DFT results

Ba4PtNi (C2/m, #12), constrained to the Ba4PtPd lattice; DFT-r2SCAN; average nearest-neighbor distance 3.123 Å; mean distance between the nickel site and the 6 closest atoms 3.123 Å
Hg5ZnSTe5 (P3m1, #156), constrained to the Cd5ZnSTe5 lattice; DFT-r2SCAN; calculated Eg 0.00 eV
ZrTa2SnSe8 (P2/m, #10); DFT-HSE06; calculated Eg 0.00 eV
Zn2HgTe3 (P1, #1); PET-OMat-S (machine-learned potential); E_form -0.24 eV atom⁻¹
In3ScO6 (R-3, #148), under +5.4% shear between [11-20] and [0001]; DFT-HSE06; calculated smallest valence-to-conduction band gap at the same k-point 3.575 eV
InGa6As3Sb4 (R3m, #160); PET-OMat-S (machine-learned potential); mean atomic volume 28.2 Å³/atom
ordered Ti3Te0.5S0.5 (Amm2, #38), Amm2 configuration, 67% heteroatomic pairs; r2SCAN+rVV10; energy relative to the Amm2 ordering with 0% unlike pairs 7.220 meV/atom
TiTa2Mo (Fm-3m); PET-OMat-S (machine-learned potential); GH 38.28 GPa; isotropic Young's modulus in the Voigt–Reuss–Hill (VRH) scheme 107.1 GPa; energy relative to the Immm phase 19.76 meV/atom; Hill-averaged Poisson ratio 0.399; longitudinal sound speed in the polycrystalline material 4.309 km s⁻¹; polycrystalline transverse sound velocity 1.770 km s⁻¹
Ba3NbFe2S9 (P-3m1, #164); DFT-r2SCAN; density ρ 4.505 g cm⁻³; average nearest-neighbor distance 2.597 Å; length of lattice vector a 6.783 Å; c-axis lattice parameter 8.373 Å; mean distance between the barium site and the 12 closest atoms 3.400 Å
ordered ScTe0.75Se0.25 (Fm-3m, #225); DFT-r2SCAN (remark: doubtful: two programs disagree under PBEsol); relative energy vs. Cmmm ordering 47.37 meV/atom
LuIn3C3 (P63/mmc); HISS; mean atomic volume 15.6 Å³/atom
SrLa2Nb2O9 (I4/mmm, #139); DFT-HSE06; calculated smallest valence-to-conduction band gap at the same k-point 3.261 eV
HfCoSi (Pnma, #62), under +5.4% shear between [001] and [100]; DFT-r2SCAN; average DOS within approximately ±0.4 eV of the Fermi level 0.644 states/eV per atom; strain energy 16.34 meV/atom; shear component of the stress tensor 6.679 GPa
ordered Sr0.5Ca0.5Mg2Cu2 (P-1, #2); DFT-HSE06; average DOS within approximately ±0.2 eV of the Fermi level 0.413 states/eV per atom
Ca3MgZn2N2P2 (Pm, #6); DD-r2SCANH; calculated smallest valence-to-conduction band gap at the same k-point 1.980 eV; median optical transition energy 5.049 eV
Ba2CaTaO6 (C2/m), -0.5% biaxial strain in the (001) plane; DFT-r2SCAN; mean atomic volume 15.4 Å³/atom
CaIr2In9 (P6/mmm); DFT-PBEsol; calculated Eg 0.00 eV
Pt2Al (Pnma, #62), +1% equibiaxial strain in (100); r2SCAN-L; average DOS within approximately ±0.4 eV of the Fermi level 0.365 states/eV per atom
CsUAuTe3 (Cmcm, #63), +1.2% equibiaxial strain in (010); DFT (LDA); mean atomic volume 32.8 Å³/atom
Sc4Ru2NiGa (R-3m, #166); DFT-r2SCAN; length of lattice vector a 4.553 Å; c-axis lattice parameter 22.36 Å; density ρ 6.335 g cm⁻³; average nearest-neighbor distance 2.743 Å
HfSe3 (P2_1/m, #11), -2% equibiaxial strain in (001); rev-vdW-DF2; average DOS within approximately ±0.2 eV of the Fermi level 0.204 states/eV per atom; strain energy 7.503 meV/atom; avg. in-plane stress (+ = tension) -2.421 GPa
FeNiMn2O6 (R3, #146); DFT-PBEsol (remark: not the ground state; doubtful: the cell isn't fully relaxed); optical reflectivity at a wavelength of 589 nm 39.90 %; 589 nm refractive index 2.197; optical extinction coefficient at a wavelength of 589 nm 2.098; 193 nm refractive index 1.498; optical extinction coefficient at a wavelength of 193 nm 1.544
NiNb (Pm-3m, #221); MACE-MPA-0 (machine-learned potential) (remark: without LO-TO splitting); highest phonon wavenumber at q = 0 (without LO–TO splitting) 127 cm⁻¹
Mg4CdS4Te (I4/m); SG4; effective mass of electrons 0.33 m_0